Calculated properties

monoclinic O2Zr, N_O, 3-fold Zr-coordinated O site, mean distance 2.09 Å, total magnetic moment 1 μB for q = +4 and 0 μB for q = +3, metastable configuration for q = +4; HSE (remark: it has rearranged away from the named sites; one charge is never the lowest (negative U); the spin is unsure; such barriers missed their lab check, and real ones can be far lower); classical electron capture barrier at charge +4 from the configuration coordinate diagram: 1.59 eV; electron capture barrier from Marcus theory (initial charge state +4): 1.19 eV